DFT results

Compound; System; Functional; Remark; Average F–C ICOHP of added F bonded to 1 C [eV]; Mean fluorine–carbon bond order (ICOBI) for added fluorine bound to 1 C
H-covered 4H-SiC(000-1) face (H:C = 1:1 in the top layer) after 1.0 H per nm² are replaced by F; 0.98 nm² supercell; r2SCAN+rVV10; "from a provisional projection; on the hexagonally stacked one of this polytype's two terraces"; -9.25; 0.81